DFT results

Within r2SCAN, FeV₄W (space group P4/mmm, #123) is found to have an interband ε2 (3 eV) of 23 and an interband ε2 (5 eV) of 12. Within r2SCAN, Ge₆Ta₅Ti₅ (space group Amm2, #38) is found to have an interband ε2 (3 eV) of 15 and an interband ε2 (5 eV) of 11. MoSbSn (space group Fddd, #70) was studied in r2SCAN, where its interband ε2 (3 eV) equals 22 and its interband ε2 (5 eV) equals 15. Within r2SCAN, Mg₂ScZn₉ (space group R3̄m, #166) is found to have an interband ε2 (3 eV) of 21 and an interband ε2 (5 eV) of 4.0. Ga₃PdSr (space group Cmcm, #63) was studied in r2SCAN, where its interband ε2 (3 eV) equals 10 and its interband ε2 (5 eV) equals 6.2. Ti5Mn4In (space group P4/mmm) was studied in r2SCAN, where its interband ε2 (0.5 eV) equals 52, its interband ε2 (0.75 eV) equals 41, its interband ε2 (1 eV) equals 38, its interband ε2 (1.25 eV) equals 30, its interband ε2 (1.5 eV) equals 24 and its interband ε2 (2 eV) equals 25. CoMoNi₂ (space group I4̄m2, #119) was studied in r2SCAN, where its interband ε2 (3 eV) equals 29 and its interband ε2 (5 eV) equals 7.3. CuLaMgSi₂ (space group I4̄m2, #119) was studied in r2SCAN, where its interband ε2 (3 eV) equals 16 and its interband ε2 (5 eV) equals 7.8. Ga₂TaV₂ (space group C2/m, #12) was studied in r2SCAN, where its interband ε2 (3 eV) equals 20 and its interband ε2 (5 eV) equals 11. Within r2SCAN, Al₉Hf₂Ir₃ (space group Cmcm, #63) is found to have an interband ε2 (0.5 eV) of 14, an interband ε2 (0.75 eV) of 14, an interband ε2 (1 eV) of 16, an interband ε2 (1.25 eV) of 23, an interband ε2 (1.5 eV) of 24 and an interband ε2 (2 eV) of 29. Within r2SCAN, Al₂ScSn (space group I4/mmm, #139) is found to have an interband ε2 (3 eV) of 20 and an interband ε2 (5 eV) of 8.5. Within r2SCAN, GaRh₅Ti₄ (space group P4/mmm, #123) is found to have an interband ε2 (0.5 eV) of 58, an interband ε2 (0.75 eV) of 37, an interband ε2 (1 eV) of 26, an interband ε2 (1.25 eV) of 20, an interband ε2 (1.5 eV) of 18 and an interband ε2 (2 eV) of 13. PaNiRh2 (space group P4/mmm) was studied in r2SCAN, where its interband ε2 (0.5 eV) equals 9.7, its interband ε2 (0.75 eV) equals 16, its interband ε2 (1 eV) equals 17, its interband ε2 (1.25 eV) equals 16, its interband ε2 (1.5 eV) equals 17 and its interband ε2 (2 eV) equals 17. B₂LaOs₂ (space group Fddd, #70) was studied in r2SCAN, where its interband ε2 (3 eV) equals 12 and its interband ε2 (5 eV) equals 9.6. Within r2SCAN, Ag₂SnSrZn (space group Imm2, #44) is found to have an interband ε2 (3 eV) of 6.4 and an interband ε2 (5 eV) of 4.4. Within r²SCAN+rVV10, Se₂Te (space group Cmmm, #65) is found to have an interband ε2 (3 eV) of 20 and an interband ε2 (5 eV) of 5.1. Within r2SCAN, AsGe₂Zr₅ (space group I4/mcm, #140) is found to have an interband ε2 (0.5 eV) of 79, an interband ε2 (0.75 eV) of 34, an interband ε2 (1 eV) of 24, an interband ε2 (1.25 eV) of 23, an interband ε2 (1.5 eV) of 20 and an interband ε2 (2 eV) of 15. NiPdSnZr (space group F4̄3m, #216) was studied in r2SCAN, where its interband ε2 (3 eV) equals 14 and its interband ε2 (5 eV) equals 11. Within r2SCAN, CaInZn₃ (space group Cmme, #67) is found to have an interband ε2 (0.5 eV) of 68, an interband ε2 (0.75 eV) of 35, an interband ε2 (1 eV) of 22, an interband ε2 (1.25 eV) of 18, an interband ε2 (1.5 eV) of 20 and an interband ε2 (2 eV) of 15. Within r2SCAN, Ca₂Pd₉Zr (space group P4/mmm, #123) is found to have an interband ε2 (3 eV) of 13 and an interband ε2 (5 eV) of 7.1. SiZnZr (space group Pnma, #62) was studied in r2SCAN, where its interband ε2 (0.5 eV) equals 66, its interband ε2 (0.75 eV) equals 43, its interband ε2 (1 eV) equals 40, its interband ε2 (1.25 eV) equals 30, its interband ε2 (1.5 eV) equals 25 and its interband ε2 (2 eV) equals 22. Within r2SCAN, Ni₂Y₄Zn₃ (space group P2/m, #10) is found to have an interband ε2 (3 eV) of 9.8 and an interband ε2 (5 eV) of 6.3. IrRhSc₂ (space group P4/mmm, #123) was studied in r2SCAN, where its interband ε2 (3 eV) equals 6.2 and its interband ε2 (5 eV) equals 18. Within r²SCAN+rVV10, BaCFe (space group P4/nmm, #129) is found to have an interband ε2 (3 eV) of 5.9 and an interband ε2 (5 eV) of 6.2.